First-principles data

[PBEsol+SOC] NbCoCu4 (space group F-43m, No. 216), keeping the NbIrCu4 lattice: density of states within about 0.2 eV of the Fermi energy = 0.425 states/eV per atom, largest local spin magnetic moment μ_spin = 0.423 μB, largest orbital moment magnitude on any atom = 0.029 μB
[GW (G0W0 from r2SCAN)] C2Cl16Si6 (space group P-1, No. 2), at p = 4.5 GPa: calculated minimum direct band gap = 7.033 eV
[r2SCAN-L] GaAl3N3Sb (space group Cm): density of states within about 0.2 eV of the Fermi energy = 0.289 states/eV per atom
[LAK] Pd3Hf (space group Pm-3m, No. 221): density of states within about 0.2 eV of the Fermi energy = 0.185 states/eV per atom, average electron speed at the Fermi level = 3.737 10⁵ m/s
[rVV10] GeH3Cl (space group Cmc21, No. 36), biaxially strained by -1% in the (001) plane: effective mass of electrons = 0.50 m₀
[PET-MAD-S 1.6 (machine-learned potential)] Pt7Pd (space group Fm-3m, No. 225), biaxially strained by +0.75% in the (001) plane: E_strain = 0.497 meV atom⁻¹, mean biaxial stress (tension positive) = 0.678 GPa
[r2SCAN] Hf2Rh2Zn (space group Immm, No. 71) (remark: doubtful: two programs disagree under PBEsol): unit-cell parameter c = 7.413 Å
[r2SCAN] Nb5V2 (space group R-3m): calculated band-gap energy = 0.00 eV
[SevenNet-l3i5 (machine-learned potential)] Si4CGe3 (space group P3m1, No. 156): shear modulus (VRH average) = 27.67 GPa, VRH Young's modulus = 73.55 GPa, C11 = 91.11 GPa, C12 = 47.67 GPa, C13 = 59.29 GPa, C33 = 160.8 GPa
[optB88-vdW] Zn7S5Se2 (space group C2/m, No. 12): density of states within about 0.4 eV of the Fermi energy = 0.211 states/eV per atom
[r2SCAN] Ru3PtAl4 (space group R-3m), +1.5% biaxial strain in the (0001) plane: strain along the (0001) plane normal = -0.961 %
[HSE06+D3(BJ)] GeTeS4 (space group P2/m, No. 10), keeping the SnTeS4 lattice: calculated band-gap energy = 0.51 eV
[OFR2] CsNa2Bi (space group Fm-3m): E_form = -0.41 eV/atom
[r2SCAN] La4AlSbSe2 (space group P2/m): B0 = 57 GPa
[HSE06+D3(BJ)] V3Te4Se2 (space group P3m1, No. 156): density of states within about 0.2 eV of the Fermi energy = 0.123 states/eV per atom, spin polarization ratio near the Fermi energy = 40.80 %, largest local spin magnetic moment μ_spin = 1.379 μB
[BEEF-vdW] LaCu5 (space group F-43m, No. 216): density of states within about 0.2 eV of the Fermi energy = 0.554 states/eV per atom
[HSE06+D3] S (space group C2/c), at 6 GPa: calculated band-gap energy = 1.98 eV; vs experiment: S (Fddd) at ambient pressure: band gap 2.65 eV (direct)
[PBEsol] Fe3Sn2 (space group R-3m, No. 166), biaxially strained by -1.5% in the (0001) plane: calculated band-gap energy = 0.00 eV
[r2SCAN] RhCoNi2Ag2 (space group Cm, No. 8) (remark: doubtful: it relaxed to a cell whose proportions differ from the given one's by over 8%): density of states within about 0.2 eV of the Fermi energy = 0.802 states/eV per atom, spin polarization ratio near the Fermi energy = -59.19 %, largest local spin magnetic moment μ_spin = 2.178 μB
[PET-OMat-S (machine-learned potential)] BaWSe3 (space group Pm-3m, No. 221): volume = 25.9 Å3/atom
[rVV10] WZrSTe3 (space group P3m1, No. 156): minimum optical phonon frequency ω_min at the Γ point (imaginary modes negative) = 23.88 1/cm
[revTPSS] Al3Ga4N4P3 (space group Imm2): calculated band-gap energy = 0.00 eV
[MACE-MPA-0 (machine-learned potential)] ScPdLiAl (space group I-4m2): polycrystalline longitudinal sound velocity = 5.421 km/s, polycrystalline shear wave velocity = 3.031 km/s, Debye temperature (elastic) = 397.5 K
[r2SCAN+D3(BJ)] As8Te3 (space group R-3m, No. 166), biaxially strained by -1.5% in the (0001) plane: strain along the (0001) plane normal = 2.666 %
[RS-DDH] Si3TeO8 (space group C2): calculated band-gap energy = 6.70 eV
[PET-OMat-S (machine-learned potential)] Sc2AgZn (space group Cmcm, No. 63): shear modulus (VRH average) = 35.53 GPa, VRH Young's modulus = 92.00 GPa, ν (Hill average) = 0.295, polycrystalline longitudinal sound velocity = 4.680 km/s, polycrystalline shear wave velocity = 2.524 km/s, Debye temperature (elastic) = 311.2 K
[r2SCAN] AgPbSeF (space group P4/nmm, No. 129), biaxially strained by +2% in the (001) plane: reciprocal of the direction-averaged inverse hole effective mass = 0.590 m₀, E_strain = 3.772 meV atom⁻¹, mean biaxial stress (tension positive) = 1.520 GPa
[PET-OMat-S (machine-learned potential)] UCo2Ni2Sn (space group Imm2, No. 44): volume = 14.2 Å3/atom
[r2SCAN+D3(BJ)] HfPt2Se4Te2 (space group Cm, No. 8), biaxially strained by +2% in the (001) plane: density of states within about 0.2 eV of the Fermi energy = 0.123 states/eV per atom, E_strain = 7.412 meV atom⁻¹, mean biaxial stress (tension positive) = 2.407 GPa
[r2SCAN] Co3Pt3Cu (space group Cm), +4.5% shear strain between [001] and [010]: density of states within about 0.2 eV of the Fermi energy = 0.705 states/eV per atom, spin polarization ratio near the Fermi energy = -58.58 %, largest local spin magnetic moment μ_spin = 2.092 μB
[PBEsol] BaSrCo4O8 (space group P-3): volume = 13.9 Å3/atom
[HSE06] Sc2Te3 (space group Fddd, No. 70), biaxially strained by +1.5% in the (100) plane: calculated band-gap energy = 0.72 eV